Mo3S2SeTe3 (space group Cm), at 2 GPa / r²SCAN+D3(BJ) / a: 13.16 Å / lattice parameter b: 3.356 Å / c lattice constant: 10.56 Å / density: 7.104 g/cc / average nearest-neighbor distance: 2.508 Å / minimum first-shell distance around Mo: 2.385 Å
TiNb3CN3 (space group Pm-3m) / DFT (r2SCAN) / a: 4.393 Å / density: 7.455 g/cc / average nearest-neighbor distance: 2.196 Å